Within r2SCAN+rVV10, CaSnO2F2 (P21/c) is found to have a formation energy of -2.90 eV/atom. Mg5Tl (Cm) was studied in DFT (r2SCAN), where its formation energy equals 0.00 eV/atom. Within r2SCAN+U, Mg5Co2O7 (C2/m) is found to have a maximum magnetic moment on an individual atom of 2.61 μB and an energy change from FM to the most stable non-FM ordering of -16 meV per magnetic atom. Ba2CrOsO6 (Fm-3m) (transition: Curie) was studied in PBE linear response, where its Curie-Weiss temperature from linear response equals -882 K and its spin-wave bandwidth (linear response) equals 209 meV. gillespite (BaFeSi4O10) was studied in r2SCAN+U (remark: the magnetic order is undecided), where its magnetic moment per atom equals 0.25 μB/atom. Measurements on MgH2 (P42/mnm) find a cohesive energy of 2.27 eV per atom. Measurements on MgH2 (tetragonal, P42/mnm) find a density of 1.45 g/cm³ (298 K). Within DFT (r2SCAN), fluorite-type magnesium hydride is found to have a density ρ of 1.65 g cm⁻³, a signed distance to the hull of all other phases (positive above) of 112 meV atom⁻¹, an energy of cohesion of 2.28 eV/atom and a density of states at the Fermi level of 0.06 per eV per atom. Within hybrid DFT (HSE06), RbGaCr2O8 (C2/m) is found to have a theoretical band gap Eg of 3.76 eV. Measurements on VO2 (P21/c) find a density of 4.65 g/cm³ (monoclinic, X-ray density) and a cohesive energy of 5.96 eV per atom (heats of formation). vanadium dioxide(M) was studied in DFT (r2SCAN), where its density ρ equals 4.72 g cm⁻³, its signed distance to the hull of all other phases (positive above) equals 15 meV atom⁻¹, its energy of cohesion equals 6.07 eV/atom and its density of states at the Fermi level equals 0.42 per eV per atom. Within DFT (r2SCAN), Y2MgO2Br4 (P21/m) is found to have a formation energy of -2.70 eV/atom. Tl4SI2 (C2/m) was studied in rev-vdW-DF2, where its density ρ equals 7.29 g cm⁻³. Sc2CoAl4Ge2 (I4/mmm) was studied in DFT (r2SCAN), where its formation energy equals -0.62 eV/atom. Within DFT (r2SCAN), Gd2PtAl6Si4 (R-3m) is found to have a density ρ of 5.10 g cm⁻³, a signed distance to the hull of all other phases (positive above) of -18 meV atom⁻¹, an energy of cohesion of 4.72 eV/atom and a density of states at the Fermi level of 0.23 per eV per atom. Tl2HgSnTe4 (C222) was studied in r2SCAN+rVV10, where its magnetic moment per atom equals 0.00 μB/atom. TbPd4In3 (Im-3m) was studied in DFT (PBE) (remark: 4f levels left out), where its theoretical band gap Eg equals 0.00 eV. Within DFT (r2SCAN), Na2MnSiSe4 (I-4) is found to have a density ρ of 3.48 g cm⁻³ and an energy of cohesion of 3.50 eV/atom. SrHfSiO5 (C2/c) was studied in DFT (r2SCAN), where its magnetic moment per atom equals 0.00 μB/atom. MnFeF6 (P-421m) was studied in r2SCAN+U, where its theoretical direct band gap equals 1.46 eV. KEuFe4As4 (P4/mmm) was studied in DFT (r2SCAN), where its density ρ equals 5.85 g cm⁻³, its energy of cohesion equals 3.82 eV/atom and its density of states at the Fermi level equals 0.72 per eV per atom. Within DFT (r2SCAN), Zr4Rh4Si7 (I4/mmm) is found to have a formation energy of -0.96 eV/atom. Within DFT (r2SCAN), CaMn2B6 (Immm) is found to have a maximum magnetic moment on an individual atom of 2.09 μB, a spontaneous magnetization of 0.00 T, a magnitude of the spin polarization at the Fermi level of 0.0 % and an energy change from FM to the most stable non-FM ordering of -95.7 meV per magnetic atom. Within DFT (PBE), InVO4 (I-4) is found to have a magnetic moment per atom of 0.00 μB/atom. Within DFT (r2SCAN), U2Ta6N7 (Fm-3m) is found to have a theoretical band gap Eg of 0.00 eV. CeRe3B2 (P6/mmm) was studied in DFT (r2SCAN), where its density ρ equals 14.32 g cm⁻³, its signed distance to the hull of all other phases (positive above) equals 162 meV atom⁻¹, its energy of cohesion equals 6.70 eV/atom and its density of states at the Fermi level equals 0.98 per eV per atom. K3Mn2P2F (P4/nmm) was studied in hybrid DFT (HSE06), where its HSE06 band gap equals 1.30 eV.